HgSbAs (R3m) was studied in r²SCAN+D4, where its mass per unit volume equals 7.35 g/cm^3, its E_compound − E_competing phases equals 62 meV per atom and its total density of states (TDOS) at EF equals 0.10 per eV per atom.

MgAl3SiO6(BO3) (Pnma) was studied in DFT (r2SCAN), where its mass per unit volume equals 2.93 g/cm^3, its E_compound − E_competing phases equals -14 meV per atom and its atomization energy per atom equals 6.40 eV/atom.

Within r²SCAN+rVV10, V4Li5O12F (P21/c) is found to have a mass per unit volume of 3.31 g/cm^3, an E_compound − E_competing phases of 50 meV per atom and an atomization energy per atom of 5.43 eV/atom.

Ag3Pd (Pmm2) was studied in DFT (r2SCAN), where its mass per unit volume equals 10.74 g/cm^3, its E_compound − E_competing phases equals 22 meV per atom, its atomization energy per atom equals 3.23 eV/atom and its total density of states (TDOS) at EF equals 0.27 per eV per atom.

Th3UC4 (Cmmm) was studied in DFT (PBEsol), where its mass per unit volume equals 11.76 g/cm^3, its E_compound − E_competing phases equals 58 meV per atom and its total density of states (TDOS) at EF equals 0.83 per eV per atom.

Within DFT (r2SCAN), Al2CaS4 (Pnma) is found to have a mass per unit volume of 2.45 g/cm^3, an E_compound − E_competing phases of 29 meV per atom and an atomization energy per atom of 4.62 eV/atom.

AlScMnO4 (Pnma) was studied in r²SCAN+U, where its mass per unit volume equals 3.84 g/cm^3 and its E_compound − E_competing phases equals 75 meV per atom.

MnReB4 (Pmma) was studied in DFT (r2SCAN), where its mass per unit volume equals 9.30 g/cm^3, its E_compound − E_competing phases equals 73 meV per atom, its atomization energy per atom equals 6.20 eV/atom and its total density of states (TDOS) at EF equals 0.19 per eV per atom.

Within DFT (r2SCAN), Nb2MgO4 (Cc) is found to have a mass per unit volume of 5.79 g/cm^3 and an atomization energy per atom of 6.44 eV/atom.

SnZnMgO4 (Imma) was studied in DFT (r2SCAN), where its mass per unit volume equals 5.64 g/cm^3, its E_compound − E_competing phases equals -8 meV per atom and its atomization energy per atom equals 4.68 eV/atom.

Within DFT (r2SCAN), Al3Mg5 (P63/mcm) is found to have a mass per unit volume of 2.04 g/cm^3, an atomization energy per atom of 2.35 eV/atom and a total density of states (TDOS) at EF of 0.465 per eV per atom.

Within r²SCAN+rVV10, Hf2ScRbSe6 (P-31m) is found to have a mass per unit volume of 5.07 g/cm^3, an E_compound − E_competing phases of -6 meV per atom and an atomization energy per atom of 5.16 eV/atom.

Within r²SCAN+rVV10, Al6AsP5 (Cm) is found to have a mass per unit volume of 2.60 g/cm^3, an E_compound − E_competing phases of 2 meV per atom and an atomization energy per atom of 4.31 eV/atom.

Within DFT (PBEsol), Ca12Si3O20H4 (P-4) is found to have a mass per unit volume of 3.15 g/cm^3.

Within r²SCAN+rVV10, Bi4Sb3Br21 (R3) is found to have a mass per unit volume of 5.09 g/cm^3, an E_compound − E_competing phases of 39 meV per atom and an atomization energy per atom of 2.49 eV/atom.

Within DFT (PBEsol), Cu2Pt2Ir (P21/m) is found to have a mass per unit volume of 17.35 g/cm^3, an E_compound − E_competing phases of 43 meV per atom and a total density of states (TDOS) at EF of 0.63 per eV per atom.